one-shot HSE06 on r²SCAN+rVV10 orbitals and geometries predicts that a vacuum-separated Hf0.5Zr0.5O2 (-111) slab containing 6 cation layers and constructed from the monoclinic structure (space group P21/c) (Hf and Zr in alternate planes, bare, doped with 2 N for O and 1 O vacancy per 44 Å² cell, dopants in the second cation layer) (remark: the same calculation in r2SCAN+rVV10 missed its lab check; includes a move of the O vacancy to the surface) has a segregation energy from the film's middle (negative if favorable) of -0.423 eV per N.